DFT results

According to RPBE, Cl on Se's site next to Mo on W's site in 2H-WSe2 (space group P63/mmc) (2H polytype, at the measured lattice, charge +1, Cs symmetry) has a ⟨d(Cl–W)⟩ over 2 W neighbors of the defect Cl of 2.471 Å.